reaction MoH2(EtCp)2* → MoH(EtCp)2* + H* on Mo(110) precovered with 1.7 (EtCp) per nm², lateral cell area: 1.75 nm² by r²SCAN+rVV10//rev-vdW-DF2 (remark: the same calculation in rev-vdW-DF2 missed its lab check on clean surfaces' barriers) => transition-state energy referenced to the vapour-phase reactant -4.21 eV, transition-state energy relative to that on the clean surface, both referenced to the gas phase 0.84 eV
Er-substituted polar orthorhombic ZrO2 with Er on 6.25% of cation sites and 1.56% of the O sites vacant to compensate it, (111) film, εxx = εyy = +2%, single SQS cell (Zr30Er2O63), lowest unconstrained switching pathway found, 32 f.u. switched by r²SCAN+rVV10 (remark: 4f levels left out) => volume per cation site at the transition state 34.78 Å³, calculated electronic band gap (at the transition state) 4.02 eV
monoclinic hafnium oxide (space group #14), complex of an interstitial Cu atom and a substitutional In impurity at the Hf site, charge +1, spin 1/2, about C1 symmetry, nucleus: O with 1 Cu at 1.91 Å and 3 Hf at 2.13 to 2.20 Å, 1.91 Å from the atom with the most spin by DD-PBE0 on HSE06 geometries => isotropic hyperfine parameter a for ¹⁷O -31.5 MHz, anisotropic part b of the ¹⁷O hyperfine interaction (A∥ = a_iso + 2b) -16.3 MHz, ¹⁷O CQ -3.10 MHz, Voronoi spin population of the atom 0.089 electrons
reaction NH3* + Cl* → NH2* + HCl* on Al-terminated NiAl(100) by optB88-vdW//rev-vdW-DF2 (remark: the same calculation in rev-vdW-DF2 missed its lab check; a lower minimum lies just before the saddle; a reactant or product has no intact minimum) => energy barrier measured from the isolated adsorbed reactants 1.76 eV
diffusion of the interstitial N along the coincidence interface of NiAl(110) with N-terminated wurtzite AlN(000-1), surface cell ratio 8:11, misorientation 12.4°, ε1 = 3.7% and ε2 = -2.7% in AlN by GGA-PBEsol (remark: the same calculation in r2SCAN missed its lab check; an idealized interface) => diffusion barrier along [001] 1.90 eV, diffusion barrier along [1-10] 1.90 eV, lowest-direction migration energy relative to bulk 1.39 eV, migration barrier in the easiest direction minus the bulk's, plus the segregation energy -0.63 eV
pristine Co(0001), band of the bend of CH bonded to two C and Co (mixed with the bend of CH bonded to two C; the highest in wavenumber of 3 such; 2 modes per cell) at the reacting site after the step aniline → NHPh* + H* (aniline dissociates at a bond to H), A_cell = 0.8 nm² by r²SCAN+rVV10 (remark: the product may have lower forms) => share of the assigned vibration in the band 32 %
anatase TiO2 with 4 Zn for Ti and 8 Ta for Ti in 12 formula units, lowest arrangement found, stress-free, space group P-1, the ideal anatase cell's axes a ≤ b by DFT-LDA (remark: the same calculation in PBEsol on the r2SCAN+rVV10 structure missed its lab check) => high-frequency dielectric constant along a 4.91, relative permittivity at optical frequencies for E ∥ b 5.03, optical dielectric constant along the c axis 4.63
As dangling bond (backed by two Ga) with added SH near the interface of Al2O3 on As-terminated GaAs(001), 0.7 Å deep in GaAs, interface 1, top As-terminated GaAs(001)/Al2O3 interface by HSE (remark: one site in one model; this method missed its lab check) => isotropic 75As hyperfine splitting constant of the atom bearing the most spin density, in the +1 charge state 304.1 MHz
water-phase oxidation of Ge-H in the SiGe model cluster GeH(SiH3)2-H by H2O2 with the F⁻ anion, 3 more explicit waters, c(etchant) = 1 mol/L, etchant preassembled, oxidation in one step by ωB97M-V/C-PCM//B3LYP-D4 (remark: this method missed its lab check; the change with temperature is unreliable; B3LYP-D4 and ωB97M-V disagree, so the saddle may be misplaced; probably too high, as this functional overestimates saddles with a long O-O bond; ωB97M-V's barriers for Ge and SiGe are far above those from measured etch rates) => log10 of the pseudo-first-order Eyring rate constant per bond in s⁻¹ at 80 °C and 1 mol/L preassociated etchant -13.4
RuCp2 adsorbed on Si(111), with one OH on each top Si atom, coverage 0.87 per nm², intact by r²SCAN+rVV10 (remark: an idealized termination; some Bader basins are ill defined) => Q_Bader(adsorbate), net 0.06 e
amorphous InGaZnO4, O atom (bonded to 1 In and 1 Ga; to 2 In and 1 Ga without the defect; 1.67 Å from the defect) at interstitial H (charge +1; as a hydroxyl; nearest metals Ga at 2.5 Å, Ga at 2.5 Å, In at 2.8 Å, In at 2.8 Å and Ga at 3.2 Å) by r²SCAN (remark: such values missed their lab check; a learned potential made the glass; includes a lasting rearrangement of the glass; the sign means little, as η is near 1) => ¹⁷O C_Q 5.34 MHz, quadrupolar asymmetry parameter ηQ 0.94
a Ge dangling bond (backed by two Ge and one O) near the interface of Al2O3 on Ge(001), 0.9 Å into the Ge from interface 1, the upper (001) face of Ge against Al2O3, total charge 0, reaction: Ge• + HF → Ge-F + H by LC-ωPBE (remark: one path at one site in one model; not checked against measurements) => reaction energy referenced to isolated reactants, with the products fully separated 0.73 eV
cubic gallium antimonide (space group #216), at a constant hydrostatic pressure of 4 GPa by RPBE => unit cell dimension a 6.115 Å [experimental value: GaSb (zincblende, F-43m) at ambient pressure: a = 6.095 Å]
hydroxylated (001)-oriented monoclinic ZrO2 with 7.5 bridging OH nm⁻², plus 5.6 adsorbed HCl nm⁻², A = 1.07 nm² per surface cell by HSE06//r²SCAN+rVV10 (remark: a rebuilt layer, which a real surface needn't reach) => vacuum level offset between the modified and unmodified surfaces (modified minus unmodified), referenced to the bulk-like region of the slab 1.74 eV
clean GaAs(001)-c(4×4)α, reaction Si2H6(g) → SiH3* + SiH3* (dissociative adsorption; SiH3 goes to the Ga atom and SiH3 to the As atom) at the two atoms of one dimer (bare Ga and bare As), the dimer is the middle one of its block, 1.28 nm² cell by rev-vdW-DF2//r²SCAN+rVV10 (remark: r2SCAN+rVV10 missed its lab check on barriers) => activation barrier relative to the adsorbed state 1.10 eV, transition-state energy relative to the separated reactants 0.66 eV, barrier for the reverse reaction 1.40 eV, Ea,overall (largest energy increase from any state to a later one) 1.10 eV
the reaction Pt(CH2CHCH2)2* → Pt(CH2CHCH2)(CH2CHCH)* + H* on Si-terminated PtSi(011) (axes b < a < c) precovered with 3.8 N(CH3)2 per nm², 1.58 nm² cell by harmonic transition-state theory on RPBE//rev-vdW-DF2 (remark: may be too fast, as any rise to the separated fragments isn't counted; the reactant is unbound in this method, so this means little) => log10(kf/s⁻¹) at 200 °C -2.0, log10(kf/s⁻¹) at 300 °C 0.6, log10(kf/s⁻¹) at 400 °C 2.4